First-principles data

Formula, Symmetry, System, Functional, ΔE_sub [eV]
Ag₃PSe₄, I4̄2m, "Au incorporated on the Ag sublattice (AuAg) (site 1 of 2), 1 out of 12", PBEsol, 0.5